With r2SCAN and r2SCAN+rVV10, we obtain for monoclinic SrCa$_{2}$SnTe$_{4}$ (#10) a frequency of the highest polar LO mode of 217 cm^-1.
Calculations on monoclinic Y$_{4}$N$_{2}$S$_{3}$ (#12) with r2SCAN meta-GGA yield a frequency of the highest polar LO mode of 703 cm^-1.
With r2SCAN meta-GGA, we obtain for double perovskite La$_{2}$MgSnO$_{6}$ a frequency of the highest polar LO mode of 652 cm^-1.
With r2SCAN meta-GGA, we obtain for tetragonal BaSr$_{2}$Hf$_{2}$O$_{7}$ (#139) a frequency of the highest polar LO mode of 704 cm^-1.
With r2SCAN and r2SCAN+rVV10, we obtain for Sr3P4 (Fdd2) a frequency of the highest polar LO mode of 412 cm^-1.
With r2SCAN meta-GGA, we obtain for NaScGe2O6 (C2/c, #15) a frequency of the highest polar LO mode of 936 cm^-1.
With r2SCAN and HSE06, we obtain for tetragonal SrMn$_{2}$P$_{2}$ (#139) a frequency of the highest polar LO mode of 337 cm^-1.
Calculations on hexagonal BaAgAs (#187) with r2SCAN and r2SCAN+rVV10 yield a frequency of the highest polar LO mode of 185 cm^-1.
Calculations on BaHfF6 (Cmme) with r2SCAN meta-GGA (remark: has imaginary modes) yield a frequency of the highest polar LO mode of 557 cm^-1.
Calculations on trigonal AgScSe$_{2}$ (#164) with r2SCAN meta-GGA yield a frequency of the highest polar LO mode of 297 cm^-1.
With r2SCAN and r2SCAN+rVV10, we obtain for tetragonal BiOI (P4/nmm) a frequency of the highest polar LO mode of 497 cm^-1.
Calculations on ZnBe2Te3 (Cc) with r2SCAN meta-GGA yield a frequency of the highest polar LO mode of 475 cm^-1.
Calculations on Na6CdCl8 (Fm-3m) with r2SCAN meta-GGA yield a frequency of the highest polar LO mode of 253 cm^-1.
Calculations on rhombohedral BiZn$_{2}$ScO$_{6}$ (#146) with r2SCAN meta-GGA yield a frequency of the highest polar LO mode of 653 cm^-1.
With r2SCAN and r2SCAN+rVV10, we obtain for monoclinic Ca$_{5}$GeSe$_{6}$ (#12) a frequency of the highest polar LO mode of 265 cm^-1.
Calculations on MgZr(BO3)2 (R-3) with r2SCAN meta-GGA yield a frequency of the highest polar LO mode of 1396 cm^-1.